Compound	Symmetry	Functional	Result
Pt2KS3	R-3m	r²SCAN	electron band mass 0.53 m_e
GaPt2Sc	P6_3/mmc	r²SCAN	modulus of rigidity (G) 46.5 GPa; Young's modulus E 128 GPa; lateral contraction ratio ν 0.37; ρ 12.3 g cm⁻³; hydrostatic bulk modulus 164 GPa; universal anisotropy index (5G_V/G_R + K_V/K_R − 6) 0.23
Ga2CuSc3	P4/mmm	r²SCAN	avg. Bader vol. (Sc) 11.9 Å3; avg. Bader vol. (Cu) 22.0 Å3; avg. Bader vol. (Ga) 25.4 Å3
Cd3LiKO4	Cm	r²SCAN	electron density-of-states effective mass 0.28 m_e; 300 K effective density of conduction-band states N_C 3.7e+18 cm^-3; energy separation between the two lowest conduction bands 3.69 eV; effective mass (holes) 3.2 m_e; DOS effective mass m*_DOS (holes) 3.7 m_e; 300 K effective density of valence-band states N_V 1.8e+20 cm^-3
MnMg14CaO16	P4/mmm	r²SCAN+U	elastic tensor component C11 296 GPa; elastic tensor component C12 95.5 GPa; elastic tensor component C13 93.4 GPa; elastic tensor component C33 290 GPa; elastic tensor component C44 138 GPa; elastic tensor component C66 140 GPa
RuCoCsF6	P-1	r²SCAN+U	Cs 5p orbital occupancy per atom 6.0; occupied Cs 5p band center relative to the valence band maximum -8.29 eV; Co 3d orbital occupancy per atom 7.1; occupied Co 3d band center relative to the valence band maximum -3.49 eV; Ru 4d orbital occupancy per atom 6.0; occupied Ru 4d band center relative to the valence band maximum -2.50 eV
Ga2Rh4CoCr	P4/mmm	r²SCAN	electric field gradient V_zz at Cr 1.04 ×10²¹ V/m²; Cr quadrupolar asymmetry parameter η_Q 0.00; Cr quadrupolar coupling magnitude 3.77 MHz; highest nuclear quadrupole resonance frequency of chromium 1.88 MHz; electric field gradient V_zz at Co -0.01 ×10²¹ V/m²; electric field gradient V_zz at Rh 2.80 ×10²¹ V/m²
SnAg3	P-6m2	r²SCAN	interband imaginary permittivity ε″ at 3 eV 4.3; interband imaginary permittivity ε″ at 5 eV 3.7
Fe2Fr3Cl8	C2/m	r²SCAN+U+rVV10	ΔE_f -1.68 eV per atom
C2H8Cl2CoN4S2	Cc	r²SCAN+rVV10 shifted to the HSE06 gap	static refractive index n(0) 1.74; ε_∞ 3.04; refractive index at a wavelength of 589 nm 1.78; double refraction at long wavelengths 0.174; optical birefringence at 589 nm 0.192; Abbe number 31
InAc2SbO7	Imma	r²SCAN	energy separation between the two highest valence bands 0.20 eV
Au2AgRhLa4	R-3m	r²SCAN	reflectance trough wavelength 740 nm; dip reflectance 45 %
Y2CuGe	P21/m	r²SCAN	magnetic moment on the germanium atom -0.03 μB
VAlTlF6	Imma	r²SCAN+U	volume 14.2 A^3/atom
LuK3Cl6	R-3	r²SCAN+rVV10	shortest Lu–Cl bond length 2.58 angstrom; shortest K–Cl bond length 3.04 angstrom
ordered Sc2Hf0.5Zr0.5	C2/c	r²SCAN	avg. Bader vol. (Sc) 20.1 Å3; avg. Bader vol. (Hf) 35.0 Å3; avg. Bader vol. (Zr) 29.6 Å3
V2TlCsBr8	R-3	r²SCAN+U+rVV10	magnetic moment on the vanadium atom 1.76 μB
AgBaF5	P-1	r²SCAN	volume 15.2 A^3/atom
ZnAuCuSc	F-43m	r²SCAN	plasma frequency ω_p 5.97 eV; root mean square (RMS) electron velocity on the Fermi surface 6.61 ×10⁵ m/s; λ × ρ_0 9.58 ×10⁻¹⁶ Ω m²
Ir3CoSc2Si4	P-4m2	r²SCAN	maximum ρλ over the transport axes 29.7 ×10⁻¹⁶ Ω m²
RuTlCs2F6	Fm-3m	HSE06	largest absolute integrated magnetization in any Ru atomic sphere 0.66 μB
Al8Cr	I4/mmm	r²SCAN	distance between nearest aluminum atoms 2.74 angstrom; shortest Cr–Al bond length 2.76 angstrom
Zn4Pd3Rh	Pmmm	r²SCAN	elastic tensor component C44 53.7 GPa; elastic tensor component C55 93.0 GPa; elastic tensor component C66 94.1 GPa
RbS2IO8	C2/m	r²SCAN	K/μ 2.39; longitudinal speed of sound 2.78 km/s; transverse sound velocity 1.44 km/s; average sound velocity 1.61 km/s; Debye temperature (Θ_D) 183 K; lower limit of lattice thermal conductivity 0.46 W m-1 K-1
Cr12Ga2Mn3Se24	I-4m2	r²SCAN	electron band mass 0.54 m_e
Sn4Rh3MnLa2	P-4m2	r²SCAN	calculated energy band gap 0.00 eV
Sn2Pt2TaSc	Pmn2_1	r²SCAN	mean Bader effective charge Q_B of Sc 1.64 e; mean Bader effective charge Q_B of Ta 1.56 e; mean Bader effective charge Q_B of Pt -1.88 e; mean Bader effective charge Q_B of Sn 0.28 e
CaRh2GeSi	P4/nmm	r²SCAN	maximum ρλ over the transport axes 47.0 ×10⁻¹⁶ Ω m²
C6H20CuN4O6	P-1	HSE06	largest absolute integrated magnetization in any Cu atomic sphere 0.70 μB
Sn4In3ZnBa2	P-4m2	r²SCAN	DOS(E_F) 0.26 per eV per atom
Al6PdMg2	P-3m1	r²SCAN	plasma frequency ω_p 5.66 eV; root mean square (RMS) electron velocity on the Fermi surface 8.21 ×10⁵ m/s; λ × ρ_0 13.2 ×10⁻¹⁶ Ω m²; lowest Drude plasma frequency 5.11 eV; max. plasma freq. 5.91 eV; figure of merit ρλ along the optimal transport axis 12.4 ×10⁻¹⁶ Ω m²
BiGa4In2	P2/m	r²SCAN	Fermi-level DOS projected onto In 5s orbitals (per eV per In atom) 0.098; Fermi-level DOS projected onto In 5p orbitals (per eV per In atom) 0.30; Fermi-level DOS projected onto Ga 4s orbitals (per eV per Ga atom) 0.11; Fermi-level DOS projected onto Ga 4p orbitals (per eV per Ga atom) 0.26; Fermi-level DOS projected onto Bi 6s orbitals (per eV per Bi atom) 0.047; Fermi-level DOS projected onto Bi 6p orbitals (per eV per Bi atom) 0.41